Relaxed structures from a DFT study of a Si dangling bond (backed by one Ge, one O and one Si) near the interface of HfO2/SiO2 on Si0.75Ge0.25(001) strained to Si

They can include metastable forms and reference structures, such as a clean host or a free molecule. Learned potentials proposed many of the starting structures, and made any amorphous part.

A reaction's end (Ge22H6Hf33O130SSi100), relaxed in r2SCAN:
292
Lattice="10.8885 0 0 0 10.8885 0 1.0626 -0.3853 38.1647" pbc="T T T"
O 2.842 2.774 0.086
O 8.311 8.144 0.13
Si 4.05 3.869 0.221
Si 9.477 9.277 0.196
Si 1.595 1.755 0.329
Si 2.001 7.066 0.293
Si 4.071 9.398 0.277
Si 7.206 6.987 0.399
Si 7.505 1.809 0.486
Si 9.145 3.58 0.483
Ge 2.83 0.065 1.54
Si 0.245 8.147 1.496
Si 8.519 0.059 1.633
Si 5.679 2.783 1.606
Si 3.074 5.515 1.636
Ge 5.589 8.189 1.626
Ge 8.305 5.398 1.731
Ge 0.068 2.763 1.764
Si 4.296 1.385 2.935
Ge 1.559 4.221 2.992
Si 9.81 6.8 2.958
Si 1.52 9.531 2.966
Ge 7.021 9.623 2.964
Si 6.917 4.1 3.132
Si 4.337 6.816 3.107
Si 9.768 1.303 3.173
Ge 8.403 8.17 4.343
Si 5.615 0.051 4.369
Ge 2.933 2.747 4.352
Si 8.347 2.723 4.424
Si 0.204 5.518 4.43
Si 2.912 8.21 4.365
Si 0.26 -0.035 4.466
Si 5.652 5.483 4.51
Si 6.977 1.378 5.749
Si 1.589 1.379 5.798
Si 4.258 4.116 5.78
Si 9.736 4.107 5.774
Si 7.042 6.842 5.819
Si 1.567 6.864 5.751
Si 9.741 9.53 5.769
Si 4.286 9.559 5.763
Ge 8.356 0.014 7.133
Ge 5.613 2.729 7.139
Si 2.967 0.054 7.16
Si 0.21 2.744 7.154
Ge 2.907 5.494 7.157
Si 8.411 5.484 7.165
Si 5.657 8.206 7.161
Ge 11.069 8.159 7.165
Si 9.736 1.383 8.52
Si 1.543 4.118 8.543
Ge 6.999 4.133 8.534
Si 4.316 6.832 8.541
Ge 1.57 9.579 8.535
Si 4.294 1.383 8.58
Si 9.723 6.811 8.593
Si 7.008 9.547 8.558
Si 5.689 0.041 9.929
Si 11.036 0.014 9.904
Ge 8.357 2.713 9.943
Si 2.951 2.807 9.893
Si 5.633 5.48 9.94
Si 11.094 5.46 9.944
Si 8.358 8.193 9.938
Ge 2.961 8.188 9.95
Si 1.554 1.41 11.121
Si 9.699 4.128 11.279
Si 1.559 6.819 11.322
Si 6.984 6.838 11.289
Si 4.371 9.574 11.284
Si 9.692 9.555 11.344
Si 6.999 1.358 11.391
Si 4.311 4.125 11.353
Ge 2.956 0.122 12.501
Ge 11.06 2.674 12.533
Si 2.974 5.544 12.696
Ge 8.331 5.482 12.697
Ge 5.678 8.2 12.748
Si 11.089 8.191 12.676
Si 8.333 -0.011 12.788
Si 5.662 2.746 12.763
Ge 1.563 4.083 13.878
Si 1.635 9.613 13.863
Si 9.769 1.333 14.045
Si 4.284 1.345 14.073
Si 9.742 6.856 14.08
Si 6.986 4.108 14.175
Si 4.231 6.915 14.184
Ge 7.035 9.535 14.345
Si 2.638 2.516 15.229
Si 10.922 5.22 15.232
Si 0.537 0.196 15.288
Si 8.723 2.966 15.322
Si 3.242 8.779 15.335
Si 5.046 10.423 15.39
Si 5.834 5.767 15.454
Si 8.251 7.845 15.626
O 1.566 1.387 15.737
O 9.822 4.108 15.795
O 7.041 6.783 15.9
H 0.807 5.827 16.335
O 3.063 3.316 16.576
O 8.226 2.163 16.658
O 11.162 10.275 16.7
H 5.277 -0.039 16.804
O 2.441 8.673 16.8
O 5.118 5.426 16.882
O 8.885 8.084 17.129
Si 1.25 9.391 17.666
O 6.47 3.509 17.947
Si 7.876 2.716 18.142
Si 2.596 3.384 18.124
O 1.075 3.984 18.241
O 10.057 5.929 18.157
Si 5.331 4.611 18.257
H 5.744 8.104 18.311
Si 9.782 7.511 18.368
O 11.204 8.284 18.382
O 9.221 3.504 18.629
O 2.69 1.902 18.737
O 3.843 4.207 18.79
Si 10.508 4.505 18.813
H 4.265 9.281 18.816
O 1.975 10.278 18.816
O 7.472 1.544 19.146
S 4.663 8.026 19.109
O 6.014 5.487 19.437
Si 2.072 0.765 19.688
O 8.993 7.742 19.789
O 0.576 1.287 20.053
O 6.701 10.134 20.168
Si 7.554 0.595 20.443
O 10.718 4.736 20.385
O 9.146 0.288 20.616
O 2.94 0.547 21.024
Si 6.386 5.144 20.983
Si 10.413 1.045 21.234
O 7.829 4.497 21.274
Si 9.165 7.986 21.392
Hf 5.943 8.784 21.391
O 5.265 4.119 21.587
O 6.343 6.623 21.666
O 7.091 1.269 21.824
O 3.262 5.75 21.836
O 10.33 8.949 21.772
Hf 9.721 4.464 22.009
O 10.058 2.422 22.085
O 9.302 6.572 22.235
O 4.147 8.227 22.194
O 7.801 8.541 22.178
O 2.831 3.123 22.317
O 1.545 7.685 22.314
Si 3.877 4.338 22.355
O 11.067 0.275 22.5
Si 2.995 7.154 22.582
O 5.344 10.301 22.704
Hf 3.147 1.003 22.954
O 11.298 4.819 23.315
Hf 0.677 9.218 23.298
Hf 7.553 6.623 23.488
O 2.557 9.947 23.468
Hf 6.554 0.836 23.682
O 4.885 1.956 23.744
O 1.597 1.797 23.914
O 3.832 4.566 24.014
O 6.463 4.983 23.983
Hf 10.435 1.522 24.133
O 8.856 4.845 24.109
O 8.412 1.959 24.18
O 3.313 7.15 24.249
O 5.869 7.574 24.244
Hf 1.838 3.809 24.345
Hf 4.446 9.163 24.264
O 11.45 7.805 24.828
Hf 10.417 6.014 24.905
O 8.712 7.427 24.948
O 10.624 10.575 24.894
O 6.227 10.116 25.023
O 3.72 0.322 25.214
Hf 7.501 3.582 25.172
Hf 5.03 5.888 25.161
O 10.99 3.058 25.424
O 6.567 1.643 25.697
O 1.361 5.455 25.651
Hf 4.53 2.18 25.881
O 2.708 2.997 26.074
O 5.584 3.984 26.098
Hf 2.149 7.293 26.177
O 3.702 8.755 26.178
O 6.691 6.242 26.5
O 3.752 5.995 26.685
O 8.593 9.742 26.681
O 9.766 5.969 26.776
Hf 6.81 -0.268 26.896
Hf 8.284 7.56 26.944
O 1.445 0.752 27.003
O 1.27 9.095 27.031
Hf 10.512 10.393 26.95
O 7.987 3.727 27.068
Hf 3.013 10.45 27.053
O 9.916 1.427 27.188
Hf 0.932 2.693 27.323
O 4.681 0.866 27.512
O 6.476 8.799 27.711
Hf 6.501 4.887 28.061
O 1.942 6.884 28.245
O 9.964 7.919 28.181
O 7.256 1.102 28.341
O 10.377 3.886 28.364
Hf 8.866 2.464 28.533
O 2.228 3.772 28.49
O 4.894 3.643 28.622
Hf 3.372 5.45 28.663
O 8.012 6.145 28.721
Hf 9.943 5.829 28.913
O 5.218 6.365 29.018
O 2.764 9.699 29.02
O 10.608 10.311 29.035
Hf 0.825 8.487 29.136
Hf 5.588 1.846 29.36
O 0.916 1.841 29.509
Hf 5.755 8.309 29.544
O 7.29 3.436 29.563
O 5.398 10.465 29.826
O 3.718 1.483 30.058
O 11.056 6.914 30.277
O 9.267 1.852 30.432
Hf 2.348 2.944 30.364
O 7.374 8.193 30.521
O 2.897 5.087 30.551
Hf 10.889 0.466 30.743
Hf 3.59 10.338 30.676
O 9.527 4.64 30.897
O 4.39 8.446 31.045
O 0.916 9.338 31.044
O 5.842 2.476 31.398
Hf 7.918 3.216 31.55
O 1.938 0.833 31.763
O 1.043 3.662 31.816
Si 10.565 4.479 32.115
Si 7.701 8.383 32.092
O 3.49 3.353 32.236
O 7.062 4.903 32.226
Hf 11.154 7.844 32.295
O 9.872 0.068 32.437
O 2.381 7.187 32.419
O 9.16 7.82 32.36
O 7.451 9.929 32.475
Hf 2.501 5.158 32.62
Si 4.824 2.575 32.672
O 7.798 1.682 32.791
O 11.222 5.789 32.783
O 6.488 7.566 32.903
O 3.201 9.813 32.861
Si 8.399 0.222 33.081
Si 2.741 0.452 33.15
O 4.254 1.092 33.051
O 4.713 5.918 33.098
Hf 4.044 7.927 33.111
O 9.743 3.563 33.215
Si 6.363 5.914 33.239
O 5.435 3.298 34.003
O 11.19 8.702 34.086
O 1.916 0.761 34.468
O 2.426 5.168 34.585
O 8.254 0.042 34.707
O 7.176 5.819 34.653
Si 9.966 3.415 34.874
O 3.407 7.584 34.973
O 11.494 2.866 35.212
O 8.776 2.488 35.419
O 9.628 4.895 35.417
O 9.251 7.452 35.395
O 3.478 2.527 35.484
Si 5.105 2.78 35.529
Si 10.75 8.121 35.516
Si 1.945 1.946 35.583
Si 8.479 6.043 35.608
Si 2.429 6.425 35.599
Si 7.794 1.219 35.712
O 6.181 1.546 35.67
O 11.811 6.958 35.886
O 5.441 3.78 36.778
O 10.809 9.2 36.764
O 1.85 1.261 37.05
O 2.841 5.855 37.071
O 7.866 5.973 37.113
O 8.116 0.756 37.218
H 5.787 9.586 37.236
H 10.71 3.634 37.334
O 4.018 7.916 37.969

A reaction's end (Ge22H6Hf33O130SSi100), relaxed in r2SCAN:
292
Lattice="10.8885 0 0 0 10.8885 0 1.0626 -0.3853 38.1647" pbc="T T T"
O 2.851 2.757 0.075
O 8.321 8.126 0.125
Si 4.055 3.857 0.222
Si 9.483 9.265 0.201
Si 1.601 1.742 0.324
Si 2.006 7.051 0.292
Si 4.08 9.38 0.273
Si 7.213 6.974 0.4
Si 7.509 1.796 0.484
Si 9.151 3.563 0.481
Ge 2.837 0.047 1.532
Si 0.253 8.132 1.495
Si 8.522 0.044 1.632
Si 5.685 2.768 1.604
Si 3.078 5.499 1.635
Ge 5.597 8.173 1.626
Ge 8.312 5.381 1.727
Ge 0.075 2.745 1.76
Si 4.304 1.365 2.929
Ge 1.567 4.199 2.99
Si 9.819 6.779 2.954
Si 1.532 9.512 2.963
Ge 7.03 9.604 2.963
Si 6.927 4.082 3.128
Si 4.346 6.797 3.104
Si 9.776 1.283 3.169
Ge 2.942 2.724 4.348
Ge 8.413 8.149 4.339
Si 5.623 0.031 4.364
Si 8.356 2.703 4.42
Si 0.212 5.495 4.424
Si 2.923 8.189 4.362
Si 5.662 5.463 4.507
Si 0.27 10.832 4.461
Si 6.986 1.356 5.743
Si 1.579 6.837 5.742
Si 1.601 1.354 5.794
Si 4.269 4.092 5.774
Si 9.748 4.083 5.77
Si 7.054 6.819 5.815
Si 4.298 9.537 5.759
Si 9.754 9.506 5.764
Ge 8.369 -0.009 7.123
Si 0.222 2.718 7.148
Ge 5.621 2.703 7.133
Si 2.979 0.028 7.156
Ge 2.918 5.468 7.151
Si 8.424 5.46 7.16
Ge 11.081 8.128 7.154
Si 5.67 8.184 7.155
Si 9.751 1.353 8.515
Si 1.557 4.088 8.537
Ge 7.012 4.104 8.522
Si 4.329 6.807 8.532
Ge 1.586 9.54 8.523
Si 7.024 9.525 8.55
Si 4.304 1.358 8.578
Si 9.739 6.784 8.589
Si 5.703 0.014 9.921
Si 11.052 -0.03 9.886
Ge 8.368 2.684 9.934
Si 2.96 2.779 9.896
Si 11.11 5.428 9.937
Si 5.649 5.454 9.923
Ge 2.975 8.156 9.949
Si 8.379 8.174 9.93
Si 1.569 1.353 11.107
Si 4.33 4.107 11.343
Si 9.713 4.094 11.27
Si 1.579 6.776 11.319
Si 6.999 6.818 11.264
Si 4.393 9.543 11.277
Si 9.719 9.524 11.347
Si 7.014 1.327 11.385
Ge 2.98 0.086 12.5
Ge 11.046 2.595 12.504
Si 5.679 2.726 12.749
Si 2.999 5.514 12.703
Ge 8.344 5.469 12.671
Si 11.115 8.148 12.676
Ge 5.695 8.162 12.734
Si 8.35 -0.041 12.786
Ge 1.581 3.985 13.809
Si 1.672 9.56 13.86
Si 4.31 1.325 14.064
Si 9.758 1.307 14.075
Si 6.998 4.112 14.142
Si 9.745 6.83 14.076
Si 4.243 6.919 14.195
Ge 7.052 9.5 14.326
Si 10.948 5.157 15.131
Si 2.645 2.455 15.234
Si 0.547 0.133 15.254
Si 8.711 2.985 15.325
Si 5.844 5.756 15.447
Si 3.293 8.798 15.373
Si 5.093 10.425 15.386
Si 8.26 7.822 15.63
O 1.588 1.306 15.721
O 9.865 4.086 15.805
O 7.075 6.737 15.903
S 1.67 6.004 16.245
O 3.043 3.218 16.607
O 11.179 10.163 16.637
O 8.082 2.272 16.652
H 5.352 -0.021 16.787
O 5.119 5.393 16.862
O 2.572 8.791 16.889
H 1.063 6.825 17.105
O 8.899 8.088 17.129
H 10.2 1.088 17.687
H 10.571 1.724 17.739
Si 1.282 9.407 17.686
Si 2.542 3.375 18.138
O 6.353 3.5 18.124
O 10.055 5.93 18.148
Si 7.779 2.738 18.171
O 0.979 3.866 18.282
Si 5.246 4.664 18.289
Si 9.783 7.516 18.37
O 11.235 8.256 18.369
O 9.11 3.551 18.662
O 2.705 1.925 18.818
O 3.735 4.292 18.781
Si 10.445 4.49 18.82
O 1.862 10.327 18.874
O 7.454 1.48 19.108
O 5.904 5.589 19.451
Si 2.052 0.793 19.744
O 9.009 7.749 19.799
O 6.666 10.069 20.146
O 0.582 1.357 20.151
Si 7.528 0.548 20.412
O 10.672 4.75 20.388
O 9.13 0.276 20.598
Si 6.353 5.198 20.963
O 2.927 0.546 21.074
Si 10.367 1.056 21.259
O 7.797 4.545 21.251
Si 9.182 7.998 21.399
Hf 5.978 8.806 21.475
O 5.252 4.161 21.592
O 6.355 6.67 21.671
O 7.068 1.209 21.807
O 3.223 5.758 21.831
O 10.351 8.961 21.756
Hf 9.683 4.47 22.007
O 9.989 2.429 22.107
O 4.126 8.233 22.057
O 7.836 8.575 22.218
O 2.827 3.138 22.34
O 9.302 6.588 22.25
O 1.525 7.7 22.323
Si 3.861 4.365 22.357
O 10.995 0.281 22.537
Si 2.989 7.186 22.539
O 5.374 10.278 22.741
Hf 3.127 1.033 22.979
O 11.27 4.821 23.313
Hf 0.669 9.236 23.303
Hf 7.557 6.636 23.495
O 2.559 9.951 23.471
Hf 6.559 0.851 23.698
O 4.888 1.963 23.752
O 1.56 1.814 23.908
O 3.816 4.601 24.015
O 6.445 5.007 23.98
O 8.835 4.864 24.116
Hf 10.406 1.537 24.157
O 8.38 1.976 24.185
O 3.324 7.205 24.214
O 5.859 7.614 24.208
Hf 1.821 3.829 24.34
Hf 4.419 9.189 24.288
O 11.438 7.825 24.832
Hf 10.408 6.03 24.901
O 10.615 10.591 24.916
O 8.706 7.448 24.952
Hf 5.018 5.92 25.148
O 6.2 10.146 25.053
O 3.695 0.342 25.219
Hf 7.477 3.605 25.178
O 10.976 3.084 25.433
O 1.359 5.48 25.635
O 6.556 1.667 25.717
Hf 4.523 2.197 25.893
O 2.696 3.009 26.064
O 5.566 4.01 26.093
Hf 2.137 7.314 26.175
O 3.697 8.772 26.192
O 6.681 6.263 26.487
O 3.74 6.021 26.673
O 8.578 9.762 26.69
O 9.767 5.989 26.775
Hf 6.793 -0.252 26.921
Hf 8.276 7.58 26.947
O 1.434 0.769 27.014
O 1.262 9.113 27.036
Hf 10.497 10.406 26.963
O 7.977 3.75 27.069
Hf 2.998 10.469 27.068
O 9.903 1.444 27.188
Hf 0.922 2.709 27.324
O 4.672 0.877 27.517
O 6.47 8.805 27.716
Hf 6.491 4.907 28.056
O 1.928 6.897 28.237
O 9.956 7.942 28.181
O 7.25 1.122 28.354
O 10.371 3.905 28.365
Hf 8.858 2.485 28.538
O 2.224 3.784 28.483
O 4.888 3.653 28.61
Hf 3.36 5.465 28.655
O 8.003 6.166 28.713
Hf 9.935 5.846 28.913
O 5.207 6.376 29.011
O 2.753 9.714 29.028
O 10.601 10.327 29.044
Hf 0.817 8.503 29.143
Hf 5.583 1.869 29.366
O 0.908 1.86 29.509
O 7.283 3.46 29.564
Hf 5.75 8.316 29.55
O 5.395 10.472 29.821
O 3.714 1.496 30.057
O 11.05 6.927 30.275
O 9.262 1.872 30.433
Hf 2.343 2.959 30.361
O 2.892 5.101 30.542
O 7.368 8.193 30.525
Hf 10.885 0.483 30.75
Hf 3.592 10.35 30.68
O 9.521 4.657 30.895
O 4.384 8.456 31.046
O 0.905 9.351 31.05
O 5.836 2.494 31.396
Hf 7.914 3.232 31.554
O 1.933 0.845 31.761
O 1.039 3.676 31.81
Si 10.559 4.492 32.113
Si 7.694 8.394 32.095
O 3.486 3.367 32.231
O 7.057 4.919 32.225
Hf 11.148 7.856 32.302
O 9.864 0.083 32.437
O 2.376 7.199 32.419
O 9.155 7.833 32.364
O 7.444 9.942 32.463
Hf 2.496 5.171 32.618
Si 4.818 2.588 32.672
O 7.788 1.694 32.787
O 11.217 5.801 32.782
O 6.482 7.58 32.91
O 3.198 9.824 32.858
O 4.249 1.103 33.041
Si 8.389 0.234 33.077
Si 2.736 0.463 33.148
O 4.708 5.93 33.096
Hf 4.037 7.937 33.118
O 9.737 3.571 33.209
Si 6.358 5.926 33.242
O 5.43 3.307 34.002
O 11.186 8.709 34.091
O 1.911 0.767 34.465
O 2.423 5.172 34.578
O 8.245 0.046 34.7
O 7.172 5.826 34.654
Si 9.963 3.418 34.871
O 3.4 7.587 34.974
O 11.492 2.87 35.204
O 8.773 2.488 35.411
O 9.624 4.898 35.411
O 9.247 7.455 35.393
O 3.474 2.532 35.477
Si 5.102 2.784 35.529
Si 10.746 8.122 35.52
Si 1.942 1.951 35.582
Si 8.476 6.045 35.609
Si 2.424 6.424 35.6
Si 7.79 1.221 35.71
O 6.177 1.549 35.664
O 11.806 6.955 35.88
O 5.441 3.78 36.778
O 10.81 9.197 36.768
O 1.851 1.26 37.044
O 2.836 5.846 37.066
O 7.865 5.967 37.112
O 8.116 0.752 37.212
H 5.796 9.565 37.23
H 10.713 3.615 37.328
O 4.029 7.895 37.963

A reaction's end (Ge22H6Hf33O130SSi100), relaxed in r2SCAN:
292
Lattice="10.8885 0 0 0 10.8885 0 1.0626 -0.3853 38.1647" pbc="T T T"
O 2.842 2.774 0.086
O 8.31 8.143 0.13
Si 4.05 3.869 0.221
Si 9.477 9.277 0.197
Si 1.594 1.755 0.329
Si 2 7.066 0.293
Si 4.07 9.398 0.277
Si 7.205 6.987 0.399
Si 7.504 1.809 0.486
Si 9.144 3.58 0.484
Ge 2.829 0.065 1.541
Si 0.245 8.146 1.496
Si 8.518 0.059 1.633
Si 5.679 2.783 1.606
Si 3.073 5.515 1.637
Ge 5.589 8.189 1.626
Ge 8.304 5.398 1.732
Ge 0.067 2.763 1.764
Si 4.295 1.385 2.935
Ge 1.558 4.221 2.993
Si 9.809 6.799 2.958
Si 1.52 9.531 2.967
Ge 7.02 9.623 2.964
Si 6.916 4.1 3.132
Si 4.336 6.816 3.107
Si 9.767 1.302 3.173
Ge 8.403 8.17 4.343
Si 5.614 0.051 4.369
Ge 2.933 2.747 4.353
Si 8.346 2.723 4.424
Si 0.203 5.517 4.43
Si 2.912 8.21 4.365
Si 0.259 -0.035 4.466
Si 5.652 5.483 4.51
Si 6.976 1.378 5.75
Si 1.589 1.379 5.798
Si 4.258 4.116 5.78
Si 9.735 4.107 5.774
Si 7.042 6.842 5.819
Si 1.567 6.864 5.751
Si 9.741 9.53 5.77
Si 4.285 9.559 5.763
Ge 8.356 0.014 7.133
Ge 5.612 2.729 7.139
Si 2.967 0.054 7.16
Si 0.21 2.744 7.154
Ge 2.906 5.493 7.157
Si 8.41 5.484 7.165
Si 5.656 8.206 7.161
Ge 11.069 8.159 7.165
Si 9.736 1.383 8.521
Si 1.543 4.117 8.543
Ge 6.998 4.132 8.534
Si 4.316 6.832 8.541
Ge 1.569 9.579 8.535
Si 4.293 1.382 8.58
Si 9.722 6.811 8.593
Si 7.007 9.547 8.558
Si 5.689 0.04 9.929
Si 11.036 0.013 9.904
Ge 8.357 2.713 9.943
Si 2.95 2.806 9.893
Si 5.632 5.48 9.94
Si 11.093 5.46 9.944
Si 8.357 8.192 9.939
Ge 2.96 8.188 9.951
Si 1.554 1.409 11.122
Si 9.699 4.127 11.28
Si 1.558 6.819 11.322
Si 6.984 6.838 11.289
Si 4.371 9.573 11.284
Si 9.691 9.554 11.344
Si 6.998 1.358 11.391
Si 4.31 4.125 11.353
Ge 2.956 0.121 12.501
Ge 11.059 2.674 12.533
Si 2.974 5.544 12.696
Ge 8.33 5.481 12.698
Ge 5.678 8.199 12.748
Si 11.088 8.19 12.676
Si 8.333 -0.012 12.788
Si 5.662 2.746 12.764
Ge 1.562 4.083 13.878
Si 1.635 9.613 13.863
Si 9.769 1.333 14.045
Si 4.283 1.345 14.073
Si 9.742 6.856 14.081
Si 6.986 4.108 14.177
Si 4.23 6.915 14.184
Ge 7.035 9.535 14.345
Si 2.637 2.516 15.229
Si 10.922 5.22 15.232
Si 0.536 0.195 15.289
Si 8.723 2.966 15.323
Si 3.241 8.779 15.335
Si 5.045 10.423 15.39
Si 5.833 5.767 15.454
Si 8.251 7.845 15.626
O 1.566 1.387 15.737
O 9.822 4.107 15.795
O 7.04 6.783 15.9
H 0.808 5.826 16.336
O 3.063 3.316 16.575
O 8.227 2.161 16.66
O 11.163 10.275 16.701
H 5.276 -0.04 16.805
O 2.441 8.673 16.801
O 5.116 5.427 16.882
O 8.884 8.083 17.129
Si 1.25 9.39 17.666
O 6.475 3.514 17.943
Si 7.877 2.717 18.142
Si 2.597 3.382 18.124
O 1.077 3.985 18.243
O 10.056 5.929 18.157
Si 5.332 4.611 18.256
H 5.746 8.102 18.311
Si 9.782 7.511 18.368
O 11.204 8.283 18.382
O 9.224 3.502 18.63
O 2.69 1.9 18.736
O 3.845 4.204 18.79
Si 10.509 4.505 18.814
H 4.269 9.282 18.814
O 1.974 10.276 18.818
O 7.468 1.548 19.148
S 4.664 8.027 19.109
O 6.013 5.487 19.438
Si 2.072 0.765 19.689
O 8.993 7.741 19.79
O 0.577 1.288 20.054
O 6.7 10.135 20.168
Si 7.553 0.596 20.443
O 10.719 4.737 20.386
O 9.145 0.291 20.614
O 2.94 0.548 21.024
Si 6.386 5.145 20.984
Si 10.413 1.046 21.234
O 7.829 4.498 21.273
Si 9.164 7.987 21.392
Hf 5.942 8.786 21.391
O 5.265 4.119 21.588
O 6.343 6.624 21.666
O 7.091 1.27 21.826
O 3.263 5.751 21.836
O 10.33 8.95 21.771
Hf 9.721 4.465 22.009
O 10.058 2.423 22.085
O 9.302 6.573 22.235
O 4.147 8.228 22.192
O 7.8 8.542 22.178
O 2.831 3.124 22.318
O 1.545 7.685 22.314
Si 3.876 4.339 22.356
O 11.066 0.275 22.5
Si 2.995 7.154 22.581
O 5.344 10.302 22.705
Hf 3.147 1.004 22.955
O 11.298 4.82 23.316
Hf 0.676 9.219 23.297
Hf 7.553 6.624 23.488
O 2.556 9.947 23.468
Hf 6.554 0.836 23.683
O 4.885 1.957 23.745
O 1.596 1.798 23.914
O 3.832 4.567 24.014
O 6.463 4.984 23.983
Hf 10.434 1.522 24.133
O 8.856 4.845 24.109
O 8.412 1.959 24.181
O 3.313 7.151 24.248
O 5.869 7.575 24.243
Hf 1.837 3.81 24.346
Hf 4.446 9.164 24.263
O 11.45 7.805 24.828
Hf 10.416 6.015 24.905
O 8.712 7.428 24.948
O 10.624 10.575 24.894
O 6.226 10.117 25.024
O 3.719 0.323 25.214
Hf 7.501 3.582 25.172
Hf 5.03 5.889 25.161
O 10.989 3.059 25.424
O 6.566 1.644 25.698
O 1.361 5.456 25.651
Hf 4.53 2.18 25.881
O 2.707 2.997 26.074
O 5.584 3.985 26.098
Hf 2.148 7.294 26.177
O 3.702 8.755 26.177
O 6.691 6.242 26.5
O 3.751 5.996 26.685
O 8.593 9.743 26.681
O 9.766 5.97 26.776
Hf 6.809 -0.268 26.896
Hf 8.283 7.561 26.944
O 1.445 0.752 27.003
O 1.269 9.095 27.031
Hf 10.512 10.394 26.95
O 7.987 3.728 27.068
Hf 3.013 10.45 27.053
O 9.916 1.427 27.188
Hf 0.932 2.693 27.323
O 4.681 0.866 27.512
O 6.475 8.799 27.711
Hf 6.501 4.887 28.061
O 1.941 6.885 28.245
O 9.964 7.92 28.181
O 7.255 1.102 28.341
O 10.377 3.887 28.364
Hf 8.866 2.464 28.533
O 2.227 3.772 28.49
O 4.894 3.643 28.622
Hf 3.372 5.45 28.663
O 8.012 6.145 28.721
Hf 9.942 5.829 28.913
O 5.217 6.365 29.018
O 2.763 9.7 29.02
O 10.608 10.311 29.035
Hf 0.824 8.487 29.136
Hf 5.588 1.847 29.361
O 0.916 1.842 29.509
Hf 5.755 8.309 29.545
O 7.289 3.436 29.563
O 5.398 10.465 29.826
O 3.718 1.483 30.058
O 11.055 6.915 30.277
O 9.267 1.853 30.432
Hf 2.348 2.944 30.364
O 7.374 8.193 30.522
O 2.896 5.087 30.551
Hf 10.889 0.466 30.743
Hf 3.59 10.338 30.676
O 9.527 4.64 30.897
O 4.389 8.446 31.045
O 0.915 9.338 31.045
O 5.841 2.477 31.398
Hf 7.918 3.216 31.55
O 1.938 0.834 31.763
O 1.043 3.662 31.816
Si 10.565 4.479 32.115
Si 7.7 8.384 32.092
O 3.49 3.353 32.236
O 7.062 4.903 32.226
Hf 11.153 7.844 32.295
O 9.872 0.068 32.437
O 2.38 7.187 32.419
O 9.16 7.821 32.361
O 7.451 9.929 32.474
Hf 2.501 5.158 32.62
Si 4.823 2.575 32.672
O 7.797 1.683 32.791
O 11.221 5.789 32.783
O 6.487 7.566 32.903
O 3.201 9.813 32.86
Si 8.399 0.222 33.081
Si 2.74 0.452 33.15
O 4.254 1.093 33.05
O 4.712 5.918 33.098
Hf 4.043 7.927 33.112
O 9.742 3.563 33.215
Si 6.362 5.914 33.239
O 5.434 3.299 34.003
O 11.19 8.702 34.086
O 1.916 0.761 34.468
O 2.425 5.168 34.585
O 8.254 0.042 34.706
O 7.176 5.819 34.653
Si 9.966 3.415 34.874
O 3.406 7.585 34.973
O 11.494 2.866 35.212
O 8.775 2.488 35.419
O 9.627 4.895 35.417
O 9.25 7.452 35.395
O 3.477 2.527 35.484
Si 5.104 2.78 35.529
Si 10.749 8.121 35.517
Si 1.945 1.947 35.583
Si 8.479 6.043 35.609
Si 2.428 6.425 35.598
Si 7.793 1.219 35.712
O 6.181 1.546 35.67
O 11.81 6.958 35.886
O 5.44 3.78 36.778
O 10.808 9.2 36.764
O 1.85 1.261 37.05
O 2.84 5.856 37.071
O 7.865 5.973 37.113
O 8.116 0.756 37.218
H 5.786 9.587 37.236
H 10.71 3.634 37.334
O 4.017 7.916 37.969
